Zn2Hg5Te7 [I-4m2]; PET-OMat-S (machine-learned potential); volume 34.7 Å³ per atom